bare amorphous InGaZnO4, surface Zn atom (bonded to 3 O, and to N of the adsorbate; 1.5 Å below the adsorbate-free surface's top heavy atom) beside intact adsorbed SiMe3(NMe2), coverage 0.86 per nm²
functional: r2SCAN ΔSCF on r2SCAN+rVV10 geometries
remark: its lab check passed, but had no case like this; one small patch, and a learned potential made the glass; its calibration, in a metal, may not carry over
core-level Zn 2p3/2 binding energy (from the vacuum level of the adsorbate-free surface, calibrated to one measured line): 1027.35 eV